DFT results

crystal; case; functional; ionization potential (IP) [eV]
dolomite-type MgSn(BO3)2; (10-14)-oriented surface; r²SCAN; 7.14